Calculated properties

| compound | space group | system | theory | remark | result |
|---|---|---|---|---|---|
| gas-phase protolysis Mo((CH3)3CN)2Cl2 + HCOOH → Mo((CH3)3CN)2(HCOO)Cl + HCl | - | - | transition-state theory with Eckart tunneling on PBE0-D3(BJ)//ωB97X-D3(BJ) | the same calculation in ωB97M-V missed its lab check on rates; a lower saddle may exist | decadic logarithm of the reaction rate constant in cm³ per molecule per second at 100 °C in the high-pressure limit -18.7; decadic logarithm of the reaction rate constant in cm³ per molecule per second at 200 °C in the high-pressure limit -18.0; decadic logarithm of the reaction rate constant in cm³ per molecule per second at 300 °C in the high-pressure limit -17.4; decadic logarithm of the reaction rate constant in cm³ per molecule per second at 400 °C in the high-pressure limit -17.0 |
| 3C-SiC | - | Fe-for-Si substitution (Fe_Si), q = -1, 5 unpaired spins | r2SCAN + T-matrix | not checked against measurements; the defect's scattering is probably a little low; a charged defect's resonance can depend on the cell's size; leaves out scattering by the defect's spin or reorientation | lowest resonance frequency in phonon scattering from the phase shifts, including broad resonances 6.5 THz |
| N diffusion along the coincidence interface of Rh(111) with Ta-terminated WC-type TaN(0001) | - | matched at 16:13 surface cells, rotated by 13.9°, TaN strained by 1.5% and 1.5% | DFT (PBEsol) | the same calculation in r2SCAN missed its lab check; an idealized interface | N interstitial migration barrier along [-101] 2.13 eV; N interstitial migration barrier along [1-21] 2.13 eV |
| surface reaction MoO2F2_ads → MoOF2_ads + O_ads on Mo(110) with 10.7 × 10¹⁴ cm⁻² of preadsorbed O | - | periodic surface cell of 1.12 square nanometres | harmonic transition-state theory on rev-vdW-DF2 | this method missed its lab check on clean surfaces' barriers; the layer rearranges into a higher form than its reference, and a lower one may exist; the layer has a lower arrangement that the search missed; the barrier may be far too high, as the path may not begin at the reactant's lowest pose | base-10 logarithm of the forward reaction rate constant in s⁻¹ at 200 °C 2.7; base-10 logarithm of the forward reaction rate constant in s⁻¹ at 300 °C 4.4; base-10 logarithm of the forward reaction rate constant in s⁻¹ at 400 °C 5.7 |
| zinc-blende GaAs | F-43m, no. 216 | interstitial Ta (Ta_i), charge +1, spin 1, about C3v symmetry, nucleus: Ga with 4 As at 2.38 to 2.55 Å and 1 Ta at 2.69 Å, 2.69 Å from the atom with the most spin, mean of 3 alike | HSE06 hybrid DFT | the isotropic part lacks core polarization | ⁶⁹Ga principal hyperfine coupling constant (smallest in magnitude) -23.3 MHz; middle principal value of A(⁶⁹Ga) by magnitude -35.7 MHz; ⁶⁹Ga principal hyperfine coupling constant (largest in magnitude) -36.9 MHz |
| the reaction AlCl3I* → AlCl2I* + Cl* on Al/Cu-terminated θ-CuAl2(101) | - | - | RPBE//rev-vdW-DF2 | - | Ea from the adsorbed reactant 0.00 eV |
| anatase TiO2 | - | Ni-for-Ti substitution (Ni_Ti), charge +1, spin 1/2, about Cs symmetry, nucleus: Ti with 6 O at 1.81 to 2.17 Å, 2.17 Å from the atom with the most spin | PBEsol on HSE06 geometries | hardly checked against measurements for such a metal; a lower, rearranged state exists | isotropic part of the ⁴⁷Ti hyperfine tensor 1.76 MHz; ⁴⁷Ti anisotropic hyperfine coupling b (A∥ = a + 2b) 0.11 MHz |
| amorphous InGaZnO_x (In/Ga/Zn molar ratio 2/1/3) | - | O atom (bonded to 1 In and 2 Ga; 3.72 Å from the defect) at interstitial H (charge -1; as a hydroxyl; nearest metals Ga at 2.3 Å, In at 2.7 Å, Zn at 2.7 Å, In at 2.9 Å and In at 3.0 Å) | r2SCAN meta-GGA | such values missed their lab check; a learned potential made the glass; the structure isn't a minimum in HSE06; it may ionize in a larger cell; metals trap two of the electrons, and in HSE06 such forms are almost never as stable as charge +1 | C_Q (e²qQ/h) of ¹⁷O 3.76 MHz; EFG tensor asymmetry 0.28 |
| dissociation SiH2I2* → SiHI2* + H* on the mixed Ru/Si-terminated RuSi(110) surface (CsCl structure) precovered with 6.2 CO per nm² | - | periodic surface cell of 0.97 square nanometres | r2SCAN+rVV10//rev-vdW-DF2 | the same calculation in rev-vdW-DF2 missed its lab check on clean surfaces' barriers | reverse activation barrier from the separately adsorbed products 1.13 eV; energy of the activated complex relative to the reactant in the gas phase -0.72 eV |
| hydroxylated alpha-Al2O3 (0001) carrying 15.3 × 10¹⁴ bridging OH/cm² | - | band of the wag of CH2 bonded to two C (one mode per cell) at the reacting site after the step O-H* + Si(nPr)Cl3 → O-Si(nPr)Cl2* + HCl, slab model with a cell area of 1.4 nm² | DFT (PBEsol) | not checked against measurements; the product may have lower forms | absolute IR intensity A per cell (E-field perpendicular to the surface) 0.2 km/mol |
| gas-phase ligand-exchange reaction GaH(CH3)2 + BH3 → GaH2(CH3) + BH2CH3 | - | - | PBE0-D3(BJ)//ωB97X-D3(BJ) | not checked against measurements | molar reaction enthalpy ΔrH at T = 298 K -26.5 kJ/mol |
| amorphous In-Ga-Zn oxide (In:Ga:Zn = 1:3:6) | - | Zn atom (neighbours O at 1.93, 2.03 and 2.32 Å; H at 1.62 Å; nearest metal Zn at 2.79 Å; 1.62 Å from the defect) at interstitial H (charge -1; as H on metal; nearest metals Zn at 1.6 Å, Zn at 1.8 Å, Ga at 2.5 Å, Zn at 3.1 Å and Zn at 3.3 Å) | r2SCAN ΔSCF | not checked against measurements; a learned potential made the glass; usually not the lowest form at this charge; without the cell's charged background, about 0.2 eV higher per unit of positive charge | Zn 2p binding energy relative to the average for zinc in the defect-free film 0.30 eV |
| gas-phase dissociative ionization e⁻ + FeCpCl → FeCp + Cl⁺ + 2 e⁻ | - | - | CCSD(T)//ωB97X-D3(BJ) | not checked against measurements; a ground state's spin is unsure | minimum energy thermochemically required for the reaction at 0 K 17.66 eV |
| amorphous InGaZnO_x (In/Ga/Zn molar ratio 3/1/2) | - | O atom (bonded to 2 In and 2 Zn; 3.24 Å from the defect) at interstitial H (charge +1; as a hydroxyl; nearest metals Zn at 2.3 Å, Zn at 2.5 Å, Zn at 2.8 Å, Ga at 3.1 Å and Zn at 3.1 Å) | r2SCAN meta-GGA | such values missed their lab check; a learned potential made the glass; the sign means little, as η is near 1 | C_Q (e²qQ/h) of ¹⁷O -1.76 MHz; EFG tensor asymmetry 0.91 |
| fluorinated wurtzite ZnO(0001), with 5.6 bridging F per nm² | - | etch step *ZnF2 + *O + HF(g) + H2O(g) → *ZnF2-F + *O-H + H2O(g), where F is shared with Zn and Zn (HF splitting its H-F bond over ZnF2 and O, with H2O as the proton's relay), in-plane supercell area: 1.08 nm2 | r2SCAN+rVV10 | not checked against measurements; a higher saddle may lie on the way; other bonds change too; the barrier may be largely the molecule's release from another site; the polar slab has an unscreened field; the product isn't quite the equation's | reverse reaction barrier with the products still adsorbed 1.06 eV |
| aqueous cleavage of the Si-O bond of Si(OH)3-OB(OH)3⁻ (a cluster model of borosilicate glass) by two HF | - | 3 additional explicit water molecules, 1 M preassociated etchant, alternative associative pathway, not the lowest path found | r2SCAN-D4/SMD//B3LYP-D4 | this method missed its lab check | effective activation Gibbs energy at 25 °C (maximum rise above the lowest preceding minimum, reactants included) 68.4 kJ/mol |
| InGaZnO4 (amorphous, low density, 5.53 g/cm³) | - | O atom (bonded to 1 Ga and 3 Zn; 3.55 Å from the defect) at interstitial H (charge +1; as a hydroxyl; nearest metals Zn at 2.4 Å, Ga at 2.7 Å, Zn at 2.8 Å, Ga at 2.8 Å and Zn at 2.9 Å) | LAK on r2SCAN geometries | such values missed their lab check; a learned potential made the glass; the sign means little, as η is near 1 | C_Q (e²qQ/h) of ¹⁷O 2.16 MHz |
| β-Si3N4(0001) with 6.0 NH2 and 6.0 NH per nm² | - | reaction Co(CO)3(NO) → Co(CO)2(NO)* + CO (neutral ligand's displacement), 1.50 nm² cell | HSE06-D3(BJ)//r2SCAN+rVV10 | not checked against measurements; its electronic state is in doubt | energy of adsorption before reaction, with negative values for bound states -0.44 eV; reaction energy with both reactants and products at infinite separation 0.07 eV; ΔE_rxn from the separated reactants to the adsorbed products, prior to desorption -0.17 eV; product desorption energy 0.25 eV |
| an As dangling bond (backed by three Ga) with added OH near the interface of HfO2 on GaAs(110) | - | 1.1 Å into the GaAs from interface 2, the lower (110) face of GaAs against HfO2 | HSE06 hybrid DFT | one site in one model; the site was built around H, so may be tight; a lower structure may be missing; the passivant also bonds to other atoms; its depth differs with its charge; not checked against measurements | Eb (positive if bound) relative to an isolated OH radical at fixed charge 0 3.04 eV |
| orthorhombic Si2N2O | Cmc21, no. 36 | F-N pair (F_O–N_O), charge +1, spin 1/2, about Cs symmetry, nucleus: Si with 3 N at 1.68 Å and 1 F at 1.78 Å, 3.17 Å from the atom with the most spin, mean of 2 alike | r2SCAN on HSE06 geometries | the isotropic part lacks core polarization | isotropic part of the ²⁹Si hyperfine tensor 2.15 MHz; axial component b of the ²⁹Si hyperfine tensor (A∥ = a + 2b) -0.37 MHz |
| Ti(0001) with one Ti atom 2.2 Å below the surface replaced by Ir | - | - | rev-vdW-DF2 | magnetic, but relaxed without spin | Δz of Ir from the topmost clean-surface atoms (positive outward) -2.37 Å; off-site displacement of Ir 0.22 Å; nearest Ir–Ti separation 2.54 Å; net Bader charge of Ir -2.50 e; maximum displacement of the host atoms 0.40 Å |
| AB-type thermal ALD of Ir on the Ir(111) surface (A = Ir(hfac)(CO)2, B = O2) | - | doses: 10 Pa for 2 s then 100 Pa for 10 s, with 5 s purges, hfac: hexafluoroacetylacetonate | a mean-field microkinetic model on r2SCAN+rVV10//rev-vdW-DF2 (worse than guessing on published processes) | this model missed its lab check; the model has no sink for the precursor's carbon, so any that stays limits growth; no growth of Ir, with solid C favoured; that may be false, as this functional puts deposition too far uphill | net growth per cycle (GPC) of Ir at 100 °C 0.00 atoms/nm²; net growth per cycle (GPC) of Ir at 200 °C 0.00 atoms/nm² |
| gas-phase protolysis W((CH3)3CN)2(N(CH3)2)2 + HCOOH → W((CH3)3CN)2(N(CH3)2)(HCOO) + HN(CH3)2 | - | - | transition-state theory with Eckart tunneling on PW6B95-D3(BJ)//ωB97X-D3(BJ) | the same calculation in ωB97M-V missed its lab check on rates; a lower saddle may exist; overstated, as the saddle lies below the reactants | decadic logarithm of the reaction rate constant in cm³ per molecule per second at 100 °C in the high-pressure limit -12.1; decadic logarithm of the reaction rate constant in cm³ per molecule per second at 200 °C in the high-pressure limit -12.9; decadic logarithm of the reaction rate constant in cm³ per molecule per second at 300 °C in the high-pressure limit -13.4; decadic logarithm of the reaction rate constant in cm³ per molecule per second at 400 °C in the high-pressure limit -13.7 |
| amorphous gallium-zinc oxide (5:1 Ga:Zn) | - | Zn atom (bonded to 4 O; to 3 O without the defect; 3.96 Å from the defect) at an O vacancy holding two H (charge +2; as one H on metal and a hydroxyl; the missing O was bonded to 3 Ga; nearest metals Ga at 1.6 Å, Ga at 2.6 Å, Ga at 3.0 Å, Ga at 3.3 Å and Ga at 3.3 Å) | HSE06 on r2SCAN geometries | such values missed their lab check; a learned potential made the glass | nuclear quadrupole coupling constant C_Q of ⁶⁷Zn -13.3 MHz |
| bare NiSi (010) substrate (Pnma axes, b < a, c) | - | F atom (bonded to S, and to Ni of the surface) of intact adsorbed SF4, at a coverage of 0.89/nm² | PBEsol ΔSCF on r2SCAN+rVV10 geometries | not checked against measurements; the thin slab distorts; the surface is metastable, as it has a lower form; at best metastable, as a reacted form is lower | F 1s XPS chemical shift from F in the 1.66 Å F–S bond of gas-phase SF4 (work function of the adsorbate-free surface added) -4.12 eV |
| cubic TiC | Fm-3m, no. 225 | Ta-for-Ti substitution (Ta_Ti) | r2SCAN meta-GGA | not checked against measurements | solution energy of Ta relative to bulk Ta and bulk Ti -0.07 eV |
| Ge-alloyed SrHfO3 perovskite with 1 Ge on the Hf sublattice per 8 formula units | - | single-domain P-1 phase at 0 K, strain fixed at the stress-free geometry, pseudocubic a ≤ b ≤ c | DFT (PBEsol) | the same calculation in r2SCAN+rVV10 missed its lab check; functionals give different space groups | average static permittivity ⟨εs⟩ 32.9; static relative permittivity along the a axis 33.0; b-axis static k value 33.5; zero-frequency relative permittivity for E ∥ c 32.1 |
| the aqueous cleavage of the Si-O bond of Si(OH)2-O in the ring Si(OH)2O(SiH2O)3 (a cluster model of SiO2) by H3PO4 with H3O⁺ | - | 3 further explicit waters, etchant at 1 mol/L, its parts already together, an alternative to the lowest path found, associative path | LC-ωPBE-D3(BJ)/SMD//B3LYP-D4 | this method missed its lab check | effective activation Gibbs energy at 25 °C (maximum rise above the lowest preceding minimum, reactants included) 68.7 kJ/mol |
| hexagonal Ti3SiC2 | P63/mmc, no. 194 | Fe diffusion via vacancies, occupying the Si lattice site, associated with a missing Si atom | optB86b-vdW on r2SCAN geometries | the same calculation in r2SCAN missed its lab check; a lower path may be missing | activation energy of diffusion at a fixed vacancy concentration 0.85 eV |
| dissociation of adsorbed HI into adsorbed H and I on Rh(111) with 3.0 preadsorbed CH2CHCH2 per nm² | - | periodic surface cell of 1.01 square nanometres | harmonic transition-state theory on r2SCAN+rVV10//rev-vdW-DF2 | the same calculation in rev-vdW-DF2 missed its lab check on clean surfaces' barriers; any barrier to entering the layer is left out; the saddle is mainly another motion than the bond's breaking; the slab's lower magnetic state isn't used | common logarithm of the reaction probability per surface collision from the gas phase at 300 °C, layer blocking not included 0.0 |
| α-quartz SiO2(0001) with 9.7 geminal silanols per nm² | - | etch step (*O)SiF3 + CH3F(g) → *OCH3 + SiF4(g) (CH3F breaking the last Si-O back bond; once the site has reacted with 1 HF), 1.44 nm² cell | r2SCAN+rVV10 | not checked against measurements; a better way to the gas may need less; other bonds change too | desorption energy of the gas-phase product 0.29 eV |
| wurtzite Al0.67Sc0.33N with Y on 16.7% of the cation sites | - | (0001) film at 0% biaxial strain, one quasi-random Al24Sc16Y8N48 cell, lowest unconstrained path found for polarization reversal in 48 formula units | HSE06 on r2SCAN+rVV10 geometries | - | calculated VBM–CBM gap (at the transition state) 3.46 eV |